Computed values

formula  space group  system  functional  remark  volume per atom [Å³/atom]
Cr$_3$Pt$_{13}$  No. 38  -  PET-OMat-S (machine-learned potential)  not the ground state  15.1
TiRuNi$_3$Al$_3$  No. 38  uniaxial strain ∥ [100]: +1.6%  r²SCAN  -  12.7